[r²SCAN with semicore states] amorphous oxide with a metal composition of In:Ga:Zn = 1:2:1, Ga atom (bonded to 4 O at 1.80 to 1.87 Å), quenched sample no. 4, free of defects (remark: such values missed their lab check; a learned potential made the glass): C_Q(⁷¹Ga) = 12.8 MHz
[r²SCAN + spin-orbit coupling] ScNiSn (space group P-62m, No. 189), r2SCAN-relaxed structure: specific Sharvin conductance, (0001) plane = 0.524 ×10¹⁵ S/m², specific Sharvin conductance, (10-10) plane = 0.0913 ×10¹⁵ S/m², specific Sharvin conductance, (11-20) plane = 0.0885 ×10¹⁵ S/m², specific Sharvin conductance, (10-11) plane = 0.456 ×10¹⁵ S/m²
[DD-r²SCAN] monoclinic hafnia (space group P2_1/c, No. 14), substitutional Na impurity at the Hf site, net magnetization 1 μB (q = -2), 0 μB (q = -3) (remark: one charge is never the lowest (negative U); the carrier changes its orbital on the way; the host also self-traps holes; from an extrapolated curve; such barriers missed their lab check, and real ones can be far lower): classical barrier for hole capture at charge state -3 (configuration-coordinate diagram) = 0.03 eV
[HSE06 on r²SCAN geometries] amorphous oxide with a metal composition of In:Ga:Zn = 1:1:4, Ga atom (bonded to 4 O; 3.28 Å from the defect) at interstitial H (charge -1; as H on metal; nearest metals Ga at 1.5 Å, In at 2.3 Å, Zn at 2.5 Å, Zn at 2.5 Å and Zn at 3.1 Å) (remark: such values missed their lab check; a learned potential made the glass; usually not the lowest form at this charge; includes a lasting rearrangement of the glass): C_Q(⁷¹Ga) = 10.8 MHz